Calculated properties

MgSb3Te2 (space group P-3m1) by r²SCAN+rVV10 → width of the photon-energy range with indefinite permittivity 0.00 eV, CIELAB chroma 4, CIE 1976 lightness (L*) 89, CIELAB a* -4, b* -2, lowest plasma energy ħω_p over all polarisations 3.85 eV
Y4CuGa12 (space group Im-3m) by r²SCAN → width of the photon-energy range with indefinite permittivity 0.00 eV, CIELAB chroma 1, CIE 1976 lightness (L*) 87, CIELAB a* 0.00, b* 1, lowest plasma energy ħω_p over all polarisations 4.29 eV